rhombohedral ScLu$_3$O$_6$ (space group R-3, no. 148) by GGA-PBEsol → theoretical minimum direct band gap 4.113 eV